DFT results

PBEsol gives BaPd2PSb in P4mm, No. 99 (remark: doubtful) a density of states within about 0.4 eV of the Fermi energy of 0.427 states/eV per atom.
PBE+D3(BJ) predicts that HfTe2 in C2/m, No. 12 has a density of states within about 0.4 eV of the Fermi energy of 0.285 states/eV per atom, a direction-averaged Drude plasma frequency of 2.805 eV and an orientation-averaged ρλ product of 34.97 10⁻¹⁶ Ω m².
SCAN gives Hf3Zr2S5Te5 in P3m1, No. 156 a density of states within about 0.4 eV of the Fermi energy of 0.208 states/eV per atom.
rVV10 predicts that bismuth on the molybdenum site (site 3 of 4) in Mo4Se3Te5 in Pm, No. 6 (1 in 8) has a density of states within about 0.4 eV of the Fermi energy of 0.461 states/eV per atom.
PBE gives Cd2SnSe3 in P-3m1, No. 164 (remark: doubtful) a density of states within about 0.4 eV of the Fermi energy of 0.091 states/eV per atom.
PBE predicts that Ta2Si in I4/mcm has a density of states within about 0.4 eV of the Fermi energy of 0.581 states/eV per atom.
r²SCAN predicts that SnGe6Si in P3m1, No. 156 has a density of states within about 0.4 eV of the Fermi energy of 0.056 states/eV per atom.
LDA gives Mn3CoIr2Ge6 in Cmmm, No. 65 a density of states within about 0.4 eV of the Fermi energy of 0.629 states/eV per atom, a near-E_F spin polarization of 1.53 % and a largest atomic spin magnetic moment of 1.737 μB.
PBE predicts that phosphorus on the selenium site in HfZrCSe in R3m, No. 160 (under -2.4% of biaxial strain in the (0001) plane, 25% P) has a density of states within about 0.4 eV of the Fermi energy of 0.268 states/eV per atom.
GFN1-xTB (tight binding) predicts that ZrTi2SnS8 in C2/m, No. 12 (remark: doubtful: it relaxed to a cell whose proportions differ from the given one's by over 8%) has a density of states within about 0.4 eV of the Fermi energy of 0.401 states/eV per atom.
rev-vdW-DF2 predicts that W3MoSi8 in Pmmm, No. 47 has a density of states within about 0.4 eV of the Fermi energy of 0.139 states/eV per atom.
r²SCAN gives bismuth on the tungsten site in NbWO4 in P-6m2, No. 187 (under +1.5% of biaxial strain in the (0001) plane, 1 in 4) (remark: doubtful) a density of states within about 0.4 eV of the Fermi energy of 0.462 states/eV per atom.